Calculated properties

Task: estimate the r2SCAN+rVV10 result for the (211) surface of CdAs2 (I4122) (ending in half a plane of Cd over As).
Answer: work function Φ 4.73 eV

Task: estimate the DFT (r2SCAN) result for a (100) slab of GePt2Sr2 (Fdd2, orthorhombic) (half a layer of Ge termination above Sr).
Answer: work function Φ 2.96 eV

Task: estimate the DFT (r2SCAN) result for a (111) slab of L12 FePd3 (FePd3 termination above FePd3).
Answer: work function Φ 4.92 eV

Q: What does r2SCAN+rVV10 give for the (110) surface of AgCuCdSnSe4 (I-4) (ending in Se over AgCd)?
A: The work function Φ is 5.58 eV.

Task: estimate the DFT (r2SCAN) result for the (001) surface of YNiAl3 (Pnma) (ending in Y over Al).
Answer: work function Φ 2.91 eV

Q: What does r2SCAN+rVV10 give for a (101) slab of BaLa5Te8 (I-4, tetragonal) (half a layer of Te termination above La and Te)?
A: The work function Φ is 3.52 eV.

Task: estimate the r2SCAN+rVV10 result for the (001) surface of Sn3Se4 (C2/m) (ending in half a plane of Sn over Se).
Answer: work function Φ 4.96 eV

Task: estimate the DFT (r2SCAN) result for a (100) slab of Heusler Cu2GaSc (ScGa termination above 2 Cu).
Answer: work function Φ 3.63 eV

Task: estimate the DFT (r2SCAN) result for a (001) slab of Cu2GeSiSr (I4mm, tetragonal) (Sr termination above Si).
Answer: work function Φ 2.47 eV

Q: What does DFT (r2SCAN) give for the (011) surface of Ba2TmCu3O7 (Pmmm) (ending in Ba over Cu)?
A: The work function Φ is 2.85 eV.

Q: What does DFT (r2SCAN) give for a (10-11) slab of La7Pt3 (P6_3mc, hexagonal) (La (out of 3 La) termination above La3Pt2)?
A: The work function Φ is 2.59 eV.

Task: estimate the DFT (r2SCAN) result for a (10-10) slab of Ni6Si4Y (P-6m2, hexagonal) (half a layer of Y termination above 2 Ni).
Answer: work function Φ 3.42 eV

Q: What does DFT (r2SCAN) give for a (110) slab of BeHf (Cmcm, orthorhombic) (Hf termination above Be)?
A: The work function Φ is 3.03 eV.

Q: What does DFT (r2SCAN) give for a (101) slab of Na2OSb2Ti2 (I4/mmm, tetragonal) (Na termination above Sb)?
A: The work function Φ is 3.27 eV.

Task: estimate the DFT (r2SCAN) result for a (100) slab of Ag2Na (Fd-3m, cubic) (2 Ag termination above Na).
Answer: work function Φ 3.83 eV

Q: What does DFT (r2SCAN) give for the (10-10) surface of TbCo3B2 (P6/mmm) (ending in TbCo over B)?
A: The work function Φ is 3.85 eV.